Calculated properties

At the isotropic Eliashberg theory in r²SCAN level, Ti$_3$GaC$_2$ MAX phase shows a r2SCAN superconducting transition temperature from isotropic Eliashberg theory including any spin-orbit correction of 0.0 K.
According to DFT (PBEsol), FeZn$_7$ in Fm$\bar{3}$m, No. 225 has an average phonon-limited current spin polarization of 63 %, a maximum spin polarization of the phonon-limited current over all directions of 63 %, a magnitude of the mean phonon-limited current spin polarization of 63 % and a phonon-limited electrical resistivity at 300 K in the lowest-resistivity direction of 8.02 μΩ-cm.
At the HSE06 hybrid DFT level, Cd$_2$Ge$_2$AsP$_3$ in C2, No. 5 shows a ΔE$_f$ of -0.2 eV per atom.
At the r2SCAN meta-GGA level, Gd$_3$YO$_6$ in Ia$\bar{3}$, No. 206 shows a maximum local magnetic moment of 6.85 Bohr magnetons, a magnetisation μ$_{0M}$ of 0.00 T and an energetic preference for ferromagnetism over the lowest-lying alternative ordering of -4 meV per magnetic atom.
According to phonons alone in r²SCAN, at 300 K, Pr$_2$IrZn in P2$_1$/m, No. 11 has a mean free path of conduction electrons at 300 K with the r2SCAN meta-GGA of 2.9 nm.
According to Meep, on r²SCAN with the gap of HSE06, LiSrVF$_6$ in P$\bar{3}$1c, No. 163 has a polarization extinction ratio (PER) of the wire grid at 365 nm of 0.0 dB and a wire-grid transmittance T at λ = 365 nm of 97 %.
At the G₀W₀@r²SCAN, with spin-orbit coupling where it matters, averaged at 300 K, over all directions level, Ruddlesden–Popper Sr3Ti2O7 in I4/mmm shows an average electron effective mass m$_e$* from G0W0 of 0.669 m₀.
At the rev-vdW-DF2 level, Pr2Nd3Se6 in C2/m shows a ρ of 6.30 g/cm³, a decomposition energy (negative if stable) of 3 meV per atom and a Fermi-level density of states of 0.42 per eV per atom.
At the r²SCAN+rVV10, for the best-conducting or the mean polarisation level, Hf$_2$Ti$_2$C$_3$ in C2/m, No. 12 (remark: above a zero of ε1 at 1.46 eV that is too damped to count) shows an E$_{pl}$ of the lowest plasmon mode (best-conducting or average polarization) of 19.25 eV.
According to r2SCAN meta-GGA, Ba2Pt3 in P-3m1 has a bulk modulus of 32 GPa.
According to r²SCAN+U, a (021)-oriented CuP$_3$O$_9$ surface in P2$_1$2$_1$2$_1$, No. 19 has a surface energy per unit area of 0.5 J/m^2.
At the r2SCAN meta-GGA level, AlZnGd3S7 in P63, hexagonal shows a shear modulus of 33 GPa and a Young's modulus E of 82 GPa.
According to r2SCAN meta-GGA, a (011)-oriented Lu$_6$Te$_2$S surface in P2$_1$/c, No. 14 has a surface energy per unit area of 0.9 J/m^2.
According to r2SCAN meta-GGA, Sr2Cu2ZrS5 in C2/m has a ΔE$_f$ of -1.7 eV per atom.
At the Boltzmann equation in r²SCAN level, KGdTe$_2$ in R$\bar{3}$m, No. 166 (remark: without scattering by spins) shows a κ$_L$,max/κ$_L$,min at 300 K (r2SCAN, BTE) of 2.12, a lowest principal lattice thermal conductivity at 300 K from the phonon Boltzmann equation with r2SCAN force constants of 1.60 W m⁻¹ K⁻¹, an average κ$_L$ at 300 K (BTE, r2SCAN) of 2.78 W m⁻¹ K⁻¹ and a r2SCAN orientationally averaged lattice thermal conductivity κ$_{lat}$ for 50 nm grains at 300 K of 2 W m⁻¹ K⁻¹.
According to HSE06 hybrid DFT, CaAg$_2$S$_2$ in P$\bar{3}$m1, No. 164 has a calculated E$_g$ of 1.9 eV.